{"formula": "three-coordinate Ge site (all three neighbors Si) close to the interface in SiO2-covered unstrained Si0.75Ge0.25(001)", "case": "d_int = 0.6 Å (in Si0.75Ge0.25, from interface #2)", "xc": "HSE06 hybrid DFT", "remark": "one site in one model; one charge is only metastable; this method failed its lab check on Si and SiC", "vertical charge transition level above the Si0.75Ge0.25 VBM (charge +1 → 0) [eV]": 0.04, "lattice relaxation energy following the vertical +1 → 0 transition [eV]": 0.27, "ΔQ between the relaxed geometries of charge states +1 and 0 [amu^½ Å]": 3.1}
{"formula": "Si vacancy near the pseudomorphic Si0.75Ge0.25/Si(001) interface", "case": "Si0.75Ge0.25 side of interface 1, d = 7.6 Å, NN = 1 Ge + 3 Si", "xc": "HSE06 hybrid DFT", "remark": "one site in one model; one charge is only metastable; this method missed its lab check", "vertical charge transition level above the Si0.75Ge0.25 VBM (charge +2 → +1) [eV]": -0.06, "lattice relaxation energy following the vertical +2 → +1 transition [eV]": 0.13, "ΔQ between the relaxed geometries of charge states +2 and +1 [amu^½ Å]": 3.2}
{"formula": "near-interfacial H_i defect in a heterostructure of HfO2/SiO2 on Si0.75Ge0.25(001) epitaxially strained to Si", "case": "within Si0.75Ge0.25 at 0.5 Å from interface 4, formed by its lower (001) surface and SiO2, with bonds to 1 Si and 1 Si in charge states +1 and -1, respectively", "xc": "HSE06 hybrid DFT", "remark": "one site in one model; a metastable level; this method missed its lab check; includes rebonding", "vertical charge transition level above the Si0.75Ge0.25 VBM (charge 0 → +1) [eV]": 0.21, "lattice relaxation energy following the vertical 0 → +1 transition [eV]": 0.44, "ΔQ between the relaxed geometries of charge states +1 and 0 [amu^½ Å]": 11.1}